Relaxed structures from a DFT study of N on S's site at the S core of the 30° Shockley partial in ZnS (F-43m)

They can include metastable forms and reference structures, such as a clean host or a free molecule. Learned potentials proposed many of the starting structures, and made any amorphous part.

The defect in the dipole's cell (NS287Zn288, net moment 1 μB), relaxed in r2SCAN:
576
Lattice="20.4859 -18.6917 0.9476 19.2474 18.6917 -1.1336 0 0 15.2456" pbc="T T T"
Zn 12.669 9.674 -0.462
Zn 25.906 9.776 -0.527
S 12.694 12.036 -0.462
S 25.91 12.085 -0.486
S 21.551 5.833 -0.364
Zn 17.088 6.56 -0.365
Zn 23.73 6.641 -0.424
S 17.096 8.908 -0.4
S 23.717 8.96 -0.442
Zn 19.296 9.702 -0.395
S 19.318 12.04 -0.377
Zn 14.914 12.796 -0.39
Zn 21.523 12.842 -0.404
Zn 21.603 3.506 -0.278
S 21.564 15.173 -0.341
Zn 17.188 15.935 -0.304
S 24.021 -0.401 -0.075
Zn 19.595 0.385 -0.088
Zn 26.149 0.441 -0.106
Zn 12.714 0.204 -0.025
S 22.006 -3.501 0.094
Zn 17.551 -2.73 0.097
Zn 24.197 -2.74 0.115
S 15.385 -3.517 0.177
S 28.752 -3.444 0.219
Zn 15.439 -5.829 0.252
Zn 28.738 -5.833 0.307
S 13.264 -6.647 0.366
N 11.022 -0.617 0.391
Zn 30.992 -2.779 0.539
Zn 11.042 -2.547 0.453
Zn 8.87 -5.809 0.558
S 8.873 -3.515 0.643
S 35.447 -3.546 0.625
Zn 4.531 -2.71 0.742
S 4.615 -0.378 0.838
S 31.181 -0.4 0.808
S 37.781 -0.413 0.754
Zn 35.614 0.382 0.801
Zn 9.357 0.204 0.926
Zn 2.451 0.408 0.905
S 35.751 2.711 0.982
Zn 4.85 3.509 1.087
Zn 31.47 3.604 1.113
S 9.35 2.626 1.199
S 31.446 5.897 1.183
Zn 7.127 6.589 1.246
Zn 29.254 0.628 1.316
S 29.255 2.872 1.347
Zn 11.568 3.372 1.448
S 11.563 5.759 1.408
Zn 27.019 6.692 1.355
S 13.778 8.9 1.45
S 27.011 8.993 1.368
Zn 24.817 12.871 1.429
S 18.234 5.816 1.547
S 24.851 5.858 1.479
Zn 13.766 6.538 1.489
Zn 20.423 6.604 1.538
S 20.412 8.936 1.509
Zn 15.985 9.677 1.502
Zn 22.606 9.738 1.468
S 16.011 12.026 1.515
S 22.615 12.062 1.494
Zn 18.222 12.814 1.532
S 16.099 2.698 1.598
S 22.732 2.718 1.635
Zn 18.281 3.478 1.629
Zn 24.88 3.545 1.556
S 18.269 15.155 1.595
Zn 20.486 15.961 1.573
S 20.726 -0.399 1.831
S 27.324 -0.384 1.828
Zn 16.266 0.362 1.806
Zn 22.887 0.395 1.814
S 14.122 -0.424 1.856
S 23.097 -15.946 2.021
S 18.685 -3.506 2.01
S 25.357 -3.488 2.04
Zn 20.865 -2.73 1.987
Zn 18.715 -15.174 2.057
S 18.765 -12.843 2.128
S 25.38 -12.833 2.112
Zn 20.974 -12.053 2.099
S 20.987 -9.717 2.121
Zn 23.193 -8.944 2.125
S 23.186 -6.6 2.092
Zn 18.742 -5.833 2.094
Zn 25.39 -5.844 2.128
Zn 27.565 -2.754 2.087
Zn 14.255 -2.729 2.087
Zn 14.411 -12.037 2.213
S 27.624 -9.737 2.189
Zn 16.584 -8.935 2.169
S 16.555 -6.617 2.155
S 29.851 -6.611 2.23
S 14.39 -9.73 2.253
Zn 29.839 -8.986 2.28
Zn 12.155 -5.862 2.275
S 12.12 -3.581 2.264
Zn 9.969 -8.929 2.393
S 9.953 -6.63 2.445
Zn 32.077 -5.888 2.387
S 32.115 -3.522 2.447
Zn 34.358 -2.774 2.533
S 5.589 -3.506 2.636
Zn 7.802 -2.684 2.558
S 7.872 -0.378 2.686
S 34.488 -0.424 2.696
Zn 5.739 0.405 2.747
Zn 32.358 0.427 2.736
Zn 38.894 0.392 2.667
S 1.333 -0.391 2.802
Zn 34.701 3.525 2.898
S 5.944 2.745 2.993
S 32.484 2.736 3.002
Zn 8.222 3.417 3.077
Zn 30.349 6.682 3.104
S 8.226 5.796 3.152
S 28.141 5.926 3.249
Zn 28.116 3.641 3.266
Zn 10.448 6.539 3.296
S 10.456 8.916 3.25
Zn 12.669 9.673 3.348
Zn 25.902 9.767 3.284
S 12.694 12.035 3.349
S 25.899 12.075 3.324
S 12.765 2.668 3.4
S 14.91 5.803 3.409
S 21.551 5.832 3.446
Zn 17.106 6.578 3.447
Zn 23.729 6.638 3.387
S 17.102 8.921 3.412
S 23.713 8.957 3.369
Zn 19.302 9.709 3.416
S 19.319 12.045 3.434
Zn 14.914 12.795 3.421
Zn 21.523 12.845 3.406
S 19.432 2.714 3.548
S 26.006 2.746 3.466
Zn 14.949 3.452 3.487
Zn 21.603 3.506 3.531
S 21.559 15.176 3.471
Zn 17.187 15.935 3.507
S 10.95 -0.543 3.68
S 17.425 -0.399 3.731
S 24.021 -0.401 3.737
Zn 19.589 0.385 3.718
Zn 26.148 0.441 3.705
Zn 13.014 0.328 3.777
Zn 22.007 -15.169 3.929
S 22.005 -3.5 3.906
Zn 17.555 -2.723 3.907
Zn 24.196 -2.74 3.926
S 19.787 -15.964 3.956
S 22.065 -12.83 4.001
Zn 17.684 -12.051 4.041
Zn 24.284 -12.059 4.015
S 24.304 -9.71 4.033
Zn 19.881 -8.941 4.028
S 19.861 -6.609 4.002
S 26.526 -6.593 4.045
Zn 22.056 -5.838 3.991
S 15.39 -3.518 3.991
S 28.752 -3.444 4.031
S 15.479 -12.848 4.109
S 17.682 -9.725 4.071
Zn 26.52 -8.956 4.085
Zn 15.438 -5.832 4.063
Zn 28.738 -5.833 4.118
Zn 13.287 -8.949 4.169
S 13.263 -6.649 4.175
Zn 11.046 -2.738 4.199
S 11.079 -9.711 4.284
Zn 8.857 -5.832 4.365
S 8.844 -3.536 4.445
S 35.447 -3.547 4.436
Zn 30.993 -2.779 4.351
Zn 4.524 -2.705 4.55
S 4.601 -0.372 4.646
S 31.182 -0.4 4.621
S 37.781 -0.413 4.565
Zn 35.614 0.383 4.613
Zn 9.109 0.309 4.697
Zn 2.439 0.41 4.717
S 35.75 2.712 4.794
Zn 4.843 3.516 4.893
Zn 31.47 3.603 4.925
S 9.329 2.67 5.012
S 31.447 5.896 4.994
Zn 7.126 6.588 5.047
Zn 29.254 0.627 5.128
S 29.255 2.872 5.159
S 11.561 5.76 5.22
Zn 27.019 6.691 5.166
S 27.012 8.992 5.179
Zn 24.815 12.872 5.239
Zn 11.575 3.369 5.261
S 24.852 5.858 5.29
Zn 13.765 6.543 5.302
S 13.778 8.905 5.262
S 20.414 8.939 5.321
Zn 15.985 9.68 5.314
Zn 22.608 9.74 5.28
S 16.011 12.029 5.327
S 22.614 12.064 5.305
Zn 18.222 12.816 5.343
S 16.117 2.708 5.416
S 22.731 2.719 5.446
Zn 18.298 3.487 5.444
Zn 24.881 3.544 5.367
S 18.241 5.823 5.36
Zn 20.43 6.609 5.351
S 18.268 15.156 5.407
Zn 20.483 15.961 5.385
S 20.723 -0.397 5.64
S 27.323 -0.384 5.64
Zn 16.311 0.375 5.631
Zn 22.885 0.395 5.624
S 14.165 -0.409 5.701
S 23.091 -15.944 5.831
S 18.684 -3.503 5.822
Zn 20.864 -2.728 5.799
Zn 18.714 -15.173 5.868
S 18.764 -12.842 5.94
S 25.378 -12.828 5.921
Zn 20.974 -12.052 5.91
S 20.987 -9.715 5.933
Zn 23.193 -8.944 5.935
S 23.185 -6.599 5.904
Zn 18.741 -5.831 5.906
Zn 25.389 -5.843 5.939
S 25.356 -3.487 5.851
Zn 27.564 -2.753 5.898
Zn 14.26 -2.726 5.889
Zn 14.411 -12.036 6.026
S 27.624 -9.737 5.997
Zn 16.584 -8.934 5.982
S 16.554 -6.615 5.968
S 29.852 -6.611 6.041
S 14.39 -9.729 6.066
Zn 29.839 -8.986 6.089
Zn 12.159 -5.863 6.088
S 12.123 -3.576 6.082
Zn 9.97 -8.929 6.204
Zn 32.078 -5.887 6.197
S 9.955 -6.63 6.254
S 32.116 -3.521 6.259
Zn 34.359 -2.774 6.345
S 5.586 -3.503 6.444
Zn 7.801 -2.692 6.368
S 7.846 -0.381 6.525
S 34.49 -0.424 6.509
Zn 32.36 0.428 6.549
Zn 38.891 0.392 6.48
S 1.329 -0.39 6.618
Zn 5.713 0.41 6.562
Zn 34.701 3.527 6.711
S 5.933 2.749 6.803
S 32.485 2.737 6.814
Zn 8.202 3.445 6.894
Zn 30.349 6.682 6.915
S 8.221 5.815 6.965
Zn 28.116 3.64 7.078
S 28.141 5.925 7.061
Zn 10.448 6.546 7.106
S 10.457 8.921 7.061
Zn 25.903 9.767 7.095
S 25.898 12.075 7.134
S 12.764 2.674 7.214
S 14.91 5.806 7.22
Zn 23.731 6.639 7.199
S 17.102 8.923 7.223
S 23.714 8.958 7.18
Zn 12.67 9.677 7.16
Zn 19.303 9.71 7.228
S 12.695 12.038 7.161
S 19.318 12.046 7.246
Zn 14.915 12.798 7.233
Zn 21.523 12.846 7.218
S 26.005 2.746 7.278
Zn 14.953 3.456 7.299
Zn 21.609 3.508 7.345
S 21.554 5.834 7.259
Zn 17.107 6.581 7.258
S 21.558 15.176 7.282
Zn 17.189 15.937 7.321
S 19.438 2.716 7.364
S 10.945 -0.54 7.546
S 24.017 -0.401 7.549
Zn 19.602 0.388 7.536
Zn 26.146 0.441 7.517
S 17.44 -0.397 7.558
Zn 12.998 0.341 7.603
Zn 22.004 -15.167 7.74
S 22.003 -3.499 7.718
Zn 17.554 -2.723 7.722
Zn 24.195 -2.74 7.738
S 19.786 -15.964 7.767
S 22.065 -12.828 7.812
Zn 24.283 -12.056 7.826
S 24.304 -9.708 7.844
Zn 19.881 -8.94 7.841
S 19.86 -6.607 7.815
Zn 22.056 -5.838 7.803
S 15.385 -3.511 7.803
S 28.752 -3.443 7.842
S 15.479 -12.845 7.923
Zn 17.684 -12.05 7.854
S 17.681 -9.724 7.884
Zn 26.521 -8.955 7.893
S 26.526 -6.592 7.855
Zn 15.437 -5.827 7.876
Zn 28.739 -5.832 7.929
Zn 13.287 -8.947 7.982
S 13.261 -6.645 7.991
Zn 11.035 -2.732 8.026
S 11.079 -9.71 8.096
Zn 8.857 -5.837 8.175
S 35.449 -3.545 8.249
Zn 30.993 -2.779 8.162
S 8.84 -3.54 8.255
Zn 4.523 -2.706 8.362
S 31.181 -0.4 8.431
S 37.786 -0.412 8.383
Zn 35.617 0.382 8.426
S 4.596 -0.372 8.468
Zn 9.115 0.336 8.523
Zn 2.433 0.411 8.534
S 35.752 2.712 8.606
Zn 4.836 3.52 8.705
Zn 31.471 3.606 8.737
S 9.32 2.691 8.82
S 31.446 5.899 8.807
Zn 29.254 0.628 8.939
Zn 7.121 6.601 8.86
S 29.255 2.873 8.971
S 11.56 5.767 9.03
Zn 27.019 6.691 8.978
S 27.012 8.992 8.991
Zn 11.571 3.379 9.073
S 24.851 5.858 9.103
Zn 13.766 6.546 9.114
S 13.778 8.907 9.074
S 20.414 8.94 9.133
Zn 15.986 9.682 9.126
Zn 22.608 9.74 9.092
S 16.013 12.03 9.139
S 22.614 12.064 9.116
Zn 24.815 12.873 9.051
S 16.116 2.709 9.228
Zn 24.881 3.544 9.18
S 18.241 5.823 9.171
Zn 20.43 6.609 9.163
Zn 18.224 12.817 9.156
S 18.273 15.157 9.22
Zn 20.49 15.963 9.201
S 22.732 2.718 9.261
Zn 18.297 3.487 9.256
Zn 22.884 0.394 9.44
S 14.163 -0.406 9.52
S 20.721 -0.397 9.461
S 27.323 -0.384 9.45
Zn 16.311 0.376 9.453
S 23.087 -15.944 9.643
S 18.68 -3.501 9.638
Zn 20.863 -2.728 9.612
Zn 18.716 -15.174 9.682
S 25.376 -12.825 9.734
Zn 20.976 -12.054 9.723
S 20.989 -9.717 9.744
Zn 23.195 -8.945 9.748
S 23.186 -6.6 9.714
Zn 18.739 -5.829 9.719
S 25.357 -3.488 9.662
Zn 27.565 -2.753 9.709
Zn 14.257 -2.723 9.708
S 18.767 -12.843 9.751
Zn 14.41 -12.029 9.839
S 27.623 -9.729 9.809
Zn 16.582 -8.93 9.795
S 16.55 -6.611 9.782
Zn 25.391 -5.845 9.75
S 14.386 -9.72 9.884
Zn 29.84 -8.983 9.902
S 29.852 -6.608 9.852
Zn 12.157 -5.861 9.908
S 12.119 -3.573 9.903
Zn 9.97 -8.931 10.015
Zn 32.078 -5.886 10.01
S 9.954 -6.632 10.063
S 32.116 -3.521 10.07
Zn 34.359 -2.773 10.157
Zn 7.803 -2.697 10.181
S 5.587 -3.502 10.255
S 7.851 -0.38 10.334
S 34.489 -0.424 10.319
Zn 38.902 0.391 10.298
S 1.345 -0.39 10.443
Zn 5.714 0.413 10.378
Zn 32.359 0.428 10.359
Zn 34.702 3.526 10.521
S 32.485 2.737 10.625
S 5.931 2.751 10.611
Zn 8.191 3.464 10.703
Zn 30.349 6.687 10.728
S 8.218 5.827 10.775
Zn 28.117 3.643 10.889
S 28.142 5.928 10.873
Zn 10.448 6.549 10.919
S 10.457 8.923 10.873
Zn 25.901 9.765 10.907
S 25.895 12.072 10.945
S 12.757 2.678 11.022
S 14.908 5.806 11.032
Zn 23.728 6.638 11.011
S 17.102 8.923 11.035
S 23.712 8.956 10.992
Zn 12.671 9.676 10.973
Zn 19.303 9.71 11.04
S 12.695 12.037 10.973
Zn 14.915 12.796 11.045
Zn 21.527 12.847 11.031
S 26.006 2.747 11.09
Zn 14.947 3.456 11.11
S 21.55 5.832 11.072
Zn 17.106 6.579 11.07
S 19.322 12.047 11.058
S 21.569 15.179 11.096
Zn 17.189 15.935 11.132
S 19.431 2.714 11.178
Zn 21.603 3.505 11.158
Zn 26.149 0.442 11.328
S 17.418 -0.395 11.389
S 24.021 -0.401 11.36
Zn 13.011 0.35 11.417
Zn 19.585 0.385 11.354
S 22.005 -3.5 11.528
Zn 17.549 -2.721 11.537
Zn 24.196 -2.741 11.549
S 10.965 -0.539 11.517
S 19.79 -15.965 11.58
Zn 22.009 -15.17 11.558
S 22.067 -12.83 11.626
Zn 24.286 -12.059 11.644
S 19.862 -6.609 11.624
Zn 22.057 -5.839 11.614
S 15.378 -3.508 11.622
S 15.48 -12.847 11.731
Zn 17.685 -12.051 11.664
S 17.683 -9.725 11.692
S 24.305 -9.71 11.658
Zn 26.521 -8.956 11.711
Zn 19.883 -8.941 11.651
S 26.526 -6.593 11.668
Zn 15.432 -5.824 11.692
Zn 28.738 -5.832 11.741
S 28.752 -3.444 11.653
Zn 13.282 -8.929 11.8
S 13.25 -6.624 11.822
Zn 11.035 -2.754 11.848
S 11.079 -9.705 11.91
Zn 8.855 -5.845 11.986
Zn 30.993 -2.779 11.973
S 8.839 -3.55 12.061
S 35.449 -3.546 12.06
Zn 4.537 -2.702 12.179
S 31.181 -0.4 12.242
S 37.782 -0.413 12.191
Zn 35.615 0.383 12.236
S 4.643 -0.37 12.308
Zn 9.066 0.363 12.303
Zn 2.47 0.405 12.358
S 35.751 2.712 12.416
Zn 4.85 3.51 12.53
Zn 31.471 3.605 12.548
S 9.307 2.702 12.619
S 31.447 5.898 12.617
Zn 29.254 0.628 12.75
Zn 7.127 6.59 12.686
S 29.255 2.873 12.782
S 11.557 5.761 12.841
Zn 27.02 6.694 12.79
S 27.013 8.996 12.803
Zn 11.562 3.372 12.889
S 24.852 5.859 12.914
Zn 13.762 6.538 12.929
S 13.777 8.901 12.886
S 20.413 8.937 12.945
Zn 15.984 9.677 12.938
Zn 22.607 9.74 12.904
S 22.619 12.065 12.929
Zn 24.821 12.874 12.866
S 16.099 2.7 13.04
Zn 24.881 3.545 12.991
S 18.234 5.817 12.983
Zn 20.423 6.605 12.975
S 16.012 12.026 12.951
Zn 18.223 12.814 12.968
S 18.271 15.154 13.031
Zn 20.488 15.959 13.01
S 22.732 2.718 13.071
Zn 18.282 3.479 13.07
Zn 22.887 0.395 13.248
S 20.726 -0.399 13.267
S 27.324 -0.384 13.262
Zn 16.26 0.367 13.287
S 18.685 -3.506 13.445
Zn 20.865 -2.73 13.422
S 14.102 -0.403 13.376
S 23.099 -15.947 13.458
Zn 18.716 -15.174 13.492
Zn 20.975 -12.054 13.534
S 23.186 -6.6 13.526
Zn 18.742 -5.833 13.527
S 25.357 -3.488 13.474
Zn 27.565 -2.753 13.521
Zn 14.242 -2.716 13.52
S 18.766 -12.843 13.562
S 25.381 -12.833 13.55
Zn 14.411 -12.035 13.646
S 20.988 -9.717 13.555
S 27.624 -9.736 13.625
Zn 16.585 -8.934 13.604
Zn 23.195 -8.945 13.559
S 16.555 -6.616 13.588
Zn 25.391 -5.845 13.562
S 14.39 -9.728 13.687
Zn 29.839 -8.985 13.715
S 29.851 -6.61 13.664
Zn 12.143 -5.817 13.743
Zn 9.971 -8.922 13.83
Zn 32.077 -5.887 13.821
S 12.092 -3.525 13.764
S 9.952 -6.622 13.881
S 32.115 -3.521 13.882
Zn 34.358 -2.774 13.968
Zn 7.826 -2.704 13.999
S 5.603 -3.5 14.07
S 34.488 -0.424 14.13
Zn 38.896 0.392 14.104
S 1.335 -0.393 14.242
S 7.974 -0.396 14.191
Zn 5.814 0.391 14.224
Zn 32.358 0.427 14.17
Zn 34.701 3.525 14.332
S 5.955 2.737 14.431
S 32.485 2.736 14.436
Zn 8.222 3.427 14.549
Zn 30.348 6.683 14.538
S 8.226 5.803 14.597
Zn 28.116 3.641 14.7
S 28.141 5.926 14.684
Zn 10.448 6.544 14.733
S 10.456 8.919 14.685
S 12.705 2.6 14.827
S 14.891 5.769 14.842
S 26.006 2.746 14.901
Zn 14.895 3.403 14.919
S 19.432 2.713 14.986
S 17.435 -0.405 15.18
S 19.789 -15.964 15.391
Zn 22.009 -15.17 15.366
S 22.066 -12.831 15.436
S 19.862 -6.609 15.435
Zn 22.057 -5.839 15.425
S 15.479 -12.848 15.542
Zn 17.684 -12.051 15.475
Zn 24.284 -12.059 15.453
S 17.683 -9.726 15.504
S 24.304 -9.71 15.469
Zn 26.521 -8.957 15.522
Zn 19.882 -8.941 15.462
S 26.526 -6.593 15.479
Zn 13.286 -8.948 15.602
S 11.079 -9.709 15.719
